First-principles data

When the aqueous conversion of [Sr(C4H4O6)(H2O)7] (capped square antiprismatic, singlet, ligand bound by 2 carboxyl O, protonated at alcohol O ×2) to [Sr(C4H4O6)(H2O)5] (dodecahedral, singlet, ligand bound by 2 alcohol OH and 1 carboxyl O, protonated at coordinated alcohol O ×2) (balanced by liquid water; ligand, in any protonation state: L-tartrate) is calculated with LC-ωPBE-D3(BJ)/SMD//B3LYP-D4 with no outer waters (remark: not checked against measurements), the standard Gibbs energy change at 25 °C is -29.5 kJ/mol.

When gaseous WH2CpCl is calculated with ωB97X-D3(BJ), the dipole moment is 3.14 D.

When the gas-phase ion-pair formation e⁻ + ScH(vinyl)2 → ScH(vinyl)⁺ + C2H3⁻ + e⁻ is calculated with r2SCAN-D4//ωB97X-D3(BJ) (remark: not checked against measurements), the thermochemical threshold energy at 0 K is 8.95 eV.

We ran HSE06 ΔSCF on r2SCAN+rVV10 geometries on a Cl atom (in Cl3Ti; bonded to Ti, and to Ga of the surface) of the adsorbed product of the step O-H* + TiCl4 → O-TiCl3* + HCl on amorphous InGaZnO4 with 6.9 OH per nm² (coverage 0.86 per nm²) (remark: its lab check passed, but had no case like this; one small patch, and a learned potential made the glass; the surface is metastable, as it has a lower form; the product may have lower forms) and found that its core-level Cl 2p3/2 binding energy (from the vacuum level of the adsorbate-free surface, calibrated to one measured line) is 204.22 eV.

When orthorhombic Li2Rh3B2 (No. 55) (r2SCAN structure, axes c < a < b) is calculated with HSE06, the product ρλ of resistivity and mean free path (constant mean free path, along a) is 26.0 ×10⁻¹⁶ Ω m², the product ρλ of resistivity and mean free path (constant mean free path, along b) is 30.5 ×10⁻¹⁶ Ω m², the product ρλ of resistivity and mean free path (constant mean free path, along c) is 17.9 ×10⁻¹⁶ Ω m² and the product ρλ of resistivity and mean free path (constant mean free path, from the conductivity's mean over directions) is 23.6 ×10⁻¹⁶ Ω m².

When a bilayer of α-In2Se3-type In2S3 (fourfold side up) on α-In2Se3-type In2S3 (fourfold side down) in AbBcA BcAaB stacking (sites lettered from the bottom, anions in capitals) is calculated with rev-vdW-DF2 (remark: not checked against measurements), the computed band gap is 0.86 eV.

We ran transition-state theory on r2SCAN+rVV10 on dicarbonyl(cyclopentadienyl)(ethyl)ruthenium adsorbed on a full inhibitor layer of (dimethylamino)trimethylsilane (bound by SiMe3(NMe2) + H* → SiC3H9* + C2H7N; 0.7 per nm²) on methyl-terminated amorphous SiO2 with residual OH (2.8 Si-CH3 and 1.4 OH per nm²), a model of SiOCH (1.45 nm² cell) (remark: not checked against measurements; one patch of a glass that a learned potential made; the slab may have a lower form; with estimated vibrations) and found that its Arrhenius activation energy of molecular desorption (250 °C) is 0.51 eV, its log10 of the prefactor of molecular desorption in s⁻¹ (250 °C) is 17.9, its log10 of the rate constant of molecular desorption in s⁻¹ (150 °C) is 11.8 and its log10 of the rate constant of molecular desorption in s⁻¹ (250 °C) is 13.0.

When HfPdGa (P-62c) (r2SCAN structure) is calculated with r2SCAN + SOC + Boltzmann transport with a constant mean free path (remark: not checked against measurements), the transverse orbital magnetoresistance Δρ/ρ (averaged over three axes, with field times mean free path at 100 T nm) is 2.5 %, the transverse orbital magnetoresistance Δρ/ρ (averaged over three axes, with field times mean free path at 1000 T nm) is 63 %, the longitudinal orbital magnetoresistance Δρ/ρ (averaged over three axes, with field times mean free path at 100 T nm) is 1.2 % and the longitudinal orbital magnetoresistance Δρ/ρ (averaged over three axes, with field times mean free path at 1000 T nm) is 29 %.

When an ordered monolayer of the alcohol C8H18O (R-OH → RO* + ½ H2, R = octyl) on adsorbate-free Cu(111) surface (3.64 molecules per nm², 1 per cell) is calculated with BEEF-vdW on rev-vdW-DF2 geometries (remark: this kind of calculation missed its lab check; such changes were mostly too negative), the change in work function on coating is -1.38 eV.

When one Mo adatom on O/W(110) (θ_O = 0.5 ML, 2×1 order, O in threefold hollows) (including any reaction with the surface) is calculated with RPBE (remark: the same calculation in r2SCAN+rVV10 missed its lab check; it reacts with the surface, and a lower structure may well be missing), the binding energy against the free atom (positive if bound) is 3.39 eV.

When the band of the rock of BH2 bonded to two Ge (mixed with the twist of BH2 bonded to two Ge; one mode per cell) at the reacting site after the step B2H6(g) → BH3* + BH3(g) (at the two atoms of one dimer (bare Ge and bare Ge)) on otherwise H-covered Si(001)-2×1, with its top layer of Ge (2.4 nm² cell) is calculated with rev-vdW-DF2 (remark: not checked against measurements; the product may have lower forms), the infrared intensity (per cell, field normal to the surface) is 0.0 km/mol.

We ran r2SCAN ΔSCF on the nearest metal to an H on metal at interstitial H (charge -1) in a-InGaZnO (In:Ga:Zn = 4:2:3) (remark: not checked against measurements; a learned potential made the glass; without the cell's charged background, about 0.2 eV higher per unit of positive charge; some sites include a lasting rearrangement of the glass; most sites probably have a lower form) and found that its core-level Zn 2p binding-energy shift (relative to its element's mean in the defect-free film, lowest of 7 sites where that is Zn) is -0.35 eV, its core-level Zn 2p binding-energy shift (relative to its element's mean in the defect-free film, highest of 7 sites where that is Zn) is 0.15 eV, its core-level Zn 2p binding-energy shift (relative to its element's mean in the defect-free film, mean over the 4 sites where it's bonded to 3 O and 1 H) is 0.09 eV and its core-level Zn 2p binding-energy shift (relative to its element's mean in the defect-free film, mean over the 3 sites where it's bonded to 4 O and 1 H) is -0.19 eV.